compound	method	EFG V_zz (Mo) [×10²¹ V/m²]	asymmetry parameter of the electric field gradient at Mo	unsigned quadrupole coupling constant (QCC) of Mo [MHz]	highest Mo NQR frequency [MHz]	EFG V_zz (Al) [×10²¹ V/m²]	asymmetry parameter of the electric field gradient at Al
β-Mn-type Mo3Al2C	r²SCAN	-12.7	0.87	6.75	1.82	-0.79	0.00